[HSE06] β-trisilicon tetranitride, interstitial tantalum atom (Ta_i), N↑ − N↓ equivalent to 3 μB at q = +2 and 2 μB at q = +1 (remark: such values missed their lab check): E_rel (q = +2, from the q = +1 geometry) = 0.64 eV, S_HR in charge state +2, from the geometry of charge state +1 = 8.7, effective phonon energy ħΩ in charge state +2, along the +2/+1 configuration coordinate = 62 meV, E_rel (q = +1, from the q = +2 geometry) = 0.58 eV, S_HR in charge state +1, from the geometry of charge state +2 = 8.1, effective phonon energy ħΩ in charge state +1, along the +2/+1 configuration coordinate = 58 meV
[DD-r2SCAN] wurtzite gallium mononitride, oxygen-on-nitrogen substitution next to a gallium vacancy (O_N–V_Ga), N↑ − N↓ equivalent to 1 μB at q = -1 and 0 μB at q = -2 (remark: such values missed their lab check): E_rel (q = -1, from the q = -2 geometry) = 0.61 eV, S_HR in charge state -1, from the geometry of charge state -2 = 14, effective phonon energy ħΩ in charge state -1, along the -1/-2 configuration coordinate = 37 meV, E_rel (q = -2, from the q = -1 geometry) = 0.69 eV, S_HR in charge state -2, from the geometry of charge state -1 = 15, effective phonon energy ħΩ in charge state -2, along the -1/-2 configuration coordinate = 40 meV
[HSE06] corundum (aluminum(III) oxide), mercury-on-aluminum substitution (Hg_Al), N↑ − N↓ equivalent to 0 μB at q = -1 and 1 μB at q = -2 (remark: such values missed their lab check): E_rel (q = -1, from the q = -2 geometry) = 1.39 eV, S_HR in charge state -1, from the geometry of charge state -2 = 27, effective phonon energy ħΩ in charge state -1, along the -1/-2 configuration coordinate = 42 meV, E_rel (q = -2, from the q = -1 geometry) = 1.25 eV, S_HR in charge state -2, from the geometry of charge state -1 = 26, effective phonon energy ħΩ in charge state -2, along the -1/-2 configuration coordinate = 39 meV
[DD-r2SCAN] bixbyite diindium trioxide, rhenium-on-indium substitution (Re_In), 6-coordinate In site, mean In–O bond length 2.19 Å, spin-only moments 0 μB (charge +4) and 1 μB (charge +3) (remark: such values missed their lab check): E_rel (q = +4, from the q = +3 geometry) = 0.83 eV, S_HR in charge state +4, from the geometry of charge state +3 = 18, effective phonon energy ħΩ in charge state +4, along the +4/+3 configuration coordinate = 42 meV, E_rel (q = +3, from the q = +4 geometry) = 0.85 eV, S_HR in charge state +3, from the geometry of charge state +4 = 18, effective phonon energy ħΩ in charge state +3, along the +4/+3 configuration coordinate = 41 meV
[HSE06] Si2N2O [Cmc21], vanadium (V, which isn't a vacancy) on Si's site, net spin 1 μB at charge 0 and 2 μB at charge -1 (remark: such values missed their lab check): E_rel (q = 0, from the q = -1 geometry) = 0.94 eV, S_HR in charge state 0, from the geometry of charge state -1 = 15, effective phonon energy ħΩ in charge state 0, along the 0/-1 configuration coordinate = 53 meV, E_rel (q = -1, from the q = 0 geometry) = 0.94 eV, S_HR in charge state -1, from the geometry of charge state 0 = 16, effective phonon energy ħΩ in charge state -1, along the 0/-1 configuration coordinate = 51 meV
[HSE06] carbon [No. 227], cobalt on a lattice site (Co_C), N↑ − N↓ equivalent to 1 μB at q = 0 and 2 μB at q = -1 (remark: such values missed their lab check): E_rel (q = 0, from the q = -1 geometry) = 0.23 eV, S_HR in charge state 0, from the geometry of charge state -1 = 4.5, effective phonon energy ħΩ in charge state 0, along the 0/-1 configuration coordinate = 52 meV, E_rel (q = -1, from the q = 0 geometry) = 0.23 eV, S_HR in charge state -1, from the geometry of charge state 0 = 4.3, effective phonon energy ħΩ in charge state -1, along the 0/-1 configuration coordinate = 53 meV
[DD-r2SCAN] zincblende carborundum, aluminum-on-silicon substitution (Al_Si), N↑ − N↓ equivalent to 1 μB at q = 0 and 0 μB at q = -1 (remark: from an extrapolated curve; such values missed their lab check): E_rel (q = 0, from the q = -1 geometry) = 0.23 eV, S_HR in charge state 0, from the geometry of charge state -1 = 3.6
[r2SCAN] monoclinic HfO2 [P21/c], C on O's site next to La on Hf's site, on the O site with 3 Hf neighbours at a mean 2.08 Å, net spin 1 μB at charge +2 and 2 μB at charge +1, in a metastable form at charge +2 (remark: it has rearranged away from the named sites; one charge is never the lowest (negative U); such values missed their lab check): E_rel (q = +2, from the q = +1 geometry) = 1.23 eV, S_HR in charge state +2, from the geometry of charge state +1 = 35, effective phonon energy ħΩ in charge state +2, along the +2/+1 configuration coordinate = 30 meV, E_rel (q = +1, from the q = +2 geometry) = 1.41 eV, S_HR in charge state +1, from the geometry of charge state +2 = 39, effective phonon energy ħΩ in charge state +1, along the +2/+1 configuration coordinate = 31 meV